DFT results

## interstitial H near the interface of Al2O3 on cation-terminated In0.5Ga0.5As(001), 7.3 Å into the In0.5Ga0.5As from interface 1, the upper cation-terminated (001) face of In0.5Ga0.5As against Al2O3, bonded to 1 As at charge +1, bonded to 1 Ga at charge -1
HSE results
remark: one site in one model; a metastable level; this method missed its lab check
0/-1 trap level above the In0.5Ga0.5As valence band edge: 0.44 eV
energy from the 0/-1 defect transition level up to the In0.5Ga0.5As CBM: 0.08 eV
0/-1 trap level above the valence band edge of amorphous Al2O3: 2.84 eV
depth of the (0/-1) defect level below the conduction band edge of amorphous Al2O3: 2.59 eV

## P replacing In near the interface between pseudomorphic In0.5Ga0.5As and the InP(001) substrate, InP side of interface 1, depth 6.8 Å, 4 P first neighbours
HISS results
remark: one site in one model; one charge is only metastable; the same calculation in HSE06 missed its lab check
0/-1 trap level above the In0.5Ga0.5As valence band edge: 1.47 eV